DFT-r2SCAN predicts that a (111) film of La$_6$CSb$_2$ (thickness ≈ 12 Å, indices referred to the ordered cell, Gd substituted for the outermost La) has an electron work function of 3.43 eV. DFT (LDA) predicts that a (100)-oriented Fe$_5$Pd$_7$ surface [C2/m] (t$_{film}$ = 6.6 Å) has an electron work function of 4.61 eV.